Simulation summary

tetragonal NbOBr$_{3}$ (#113) by r2SCAN+rVV10 => density 4.45 g/cm³, atomisation energy per atom 4.38 eV atom⁻¹
orthorhombic Sc$_{8}$Zr$_{4}$Co$_{2}$Ru$_{3}$Al (#71) by r2SCAN => density 5.43 g/cm³, decomposition energy (negative if stable) 64 meV atom⁻¹, atomisation energy per atom 5.16 eV atom⁻¹, DOS(E$_{F}$) 0.60 per eV per atom
tetragonal Nb$_{5}$Pd$_{5}$Te$_{2}$ (#115) by r2SCAN => density 8.73 g/cm³, decomposition energy (negative if stable) 105 meV atom⁻¹, atomisation energy per atom 5.11 eV atom⁻¹, DOS(E$_{F}$) 0.69 per eV per atom
B₃CuHf₂ (P3̄m1) by r2SCAN => density 10.92 g/cm³, decomposition energy (negative if stable) 101 meV atom⁻¹, atomisation energy per atom 6.61 eV atom⁻¹, DOS(E$_{F}$) 0.19 per eV per atom